Simulation summary

Within PW91, ε-indium sulfide(10-11) (8.2 Å thick) is found to have an IP of 6.77 eV. Within GGA-PBE, orthorhombic lanthanum lutetium oxide(001) (11.6 Å thick) is found to have an IP of 4.84 eV. Within LDA, t-hafnium oxide(100) (3.6 Å thick) is found to have an IP of 6.43 eV. The (10-10) surface of MgS in P63mc (7.0 Å film) was studied in HSE06@PBE, where its IP equals 7.37 eV. Within GGA-PBEsol, rhombohedral RbKCl2(11-20) in No. 166 (4.5 Å thick) is found to have an IP of 5.98 eV. rhombohedral Cd2PCl(11-20) in No. 160 (4.3 Å thick) was studied in r2SCAN+D4, where its IP equals 5.86 eV. Within rev-vdW-DF2, a sheet of monoclinic Sn4S3Se in No. 6 (2-layer stack) (remark: doubtful) is found to have an IP of 4.36 eV. rhombohedral Pb5SSe2Te2(010) in No. 160 (4.4 Å thick) was studied in LDA, where its IP equals 5.05 eV. Within GGA-PBE, monoclinic SiGeO4(100) in No. 4 (4.4 Å thick) is found to have an IP of 8.33 eV. A sheet of In3Ga3Se4Te2 in Cm (1 layer) was studied in revTPSS, where its IP equals 5.58 eV. A neutral P vacancy defect (Vac_P) (site 2 of 3) in a sheet of As4P3Br3 (simulation box of 30 atoms) was studied in GGA-PBE (remark: doubtful), where its IP equals 4.98 eV. rock salt tin telluride(001) in No. 225 (12.6 Å thick) was studied in HSEsol, where its IP equals 4.20 eV.